{"formula": "ZnGaInO4", "sg": "P2/m, #10", "case": "oxygen–hydrogen complex (O_i–H_i), ordered rows of gallium and zinc, defect charge -1", "xc": "DFT-r2SCAN", "average partial charge from Bader analysis of 3 indium atoms 3.0 Å away from the defect center [e]": 1.92, "atoms-in-molecules (AIM) charge of one oxygen atom 3.4 Å from the defect's center [e]": -1.31, "atoms-in-molecules (AIM) charge of one oxygen atom 3.5 Å from the defect's center [e]": -1.31, "atoms-in-molecules (AIM) charge of one oxygen atom 5.0 Å from the defect's center [e]": -1.32, "average partial charge from Bader analysis of 2 oxygen atoms 5.1 Å away from the defect center [e]": -1.31}